Simulation summary

compound & space group & method & remark & result \\
\hline
In$_{8}$Mg & I4/mmm & r²SCAN & - & In 5s partial density of states at the Fermi level per eV per In atom 0.12; In 5p partial density of states at the Fermi level per eV per In atom 0.24 \\
Be2FeF6 & C2/c & r2SCAN+U & - & electron effective mass along the c axis 29 m_e \\
BaSb$_{2}$Sn & I4/mcm & r2SCAN+rVV10 & metallic, and in good metals electrons carry most of the heat & bulk/shear modulus ratio 1.72; longitudinal sound velocity 3.23 km/s; transverse wave speed c$_{T}$ 1.85 km/s; mean acoustic wave velocity 2.05 km/s; T$_{D}$ 190 K; lower limit of lattice thermal conductivity 0.37 W/(m K) \\
AtCl$_{2}$Y$_{2}$ & C2/m & r2SCAN+rVV10 & - & first-neighbor distance r(Y–Cl) 2.71 Å; first-neighbor distance r(Y–At) 3.25 Å \\
N$_{3}$YZr$_{2}$ & I4/mmm & r²SCAN & - & Y 4d partial density of states at the Fermi level per eV per Y atom 0.16; Zr 4d partial density of states at the Fermi level per eV per Zr atom 0.51; N 2p partial density of states at the Fermi level per eV per N atom 0.095 \\
C$_{4}$Nb$_{3}$Ta$_{2}$ & C2/m & r²SCAN & - & density of states at the Fermi level 0.28 per eV per atom \\
C$_{11}$H$_{14}$N$_{2}$O$_{3}$ & P1 & r2SCAN+rVV10 & - & electron DOS mass m$_{de}$ 10 m_e; effective DOS N$_{c}$ (T = 300 K) 8.1e+20 per cm³; splitting between the lowest and second-lowest conduction bands 0.10 eV; hole effective mass 4.0 m_e; hole DOS mass m$_{dh}$ 5.3 m_e; effective valence band density of states (300 K) 3.1e+20 per cm³ \\
Ti3Ir2Au3 & P-62m & r²SCAN & - & unscreened intraband plasma energy 2.84 eV; lowest of the three principal unscreened plasma energies 2.49 eV; lowest plasmon energy 11.69 eV; solar-weighted absorptance of an optically thick sample 43 %; daylight transmission at 10 nm thickness 19 %; spectral width of the indefinite-permittivity range 0.00 eV \\